Formula; Space group; System; Functional; Theoretical largest gap near E_F [eV]; Theoretical highest occupied to lowest unoccupied eigenvalue gap [eV]
tetragonal ordered Ge₀.₂₅Si₀.₇₅; P4̄m2; neutral oxygen at an interstitial site, 32-site supercell; PBE0@PBE; 1.726; 1.726
rhombohedral CaSnF₆; R3̄; tin-site gallium, 1 of 4 replaced; rSCAN; 5.919; 0.000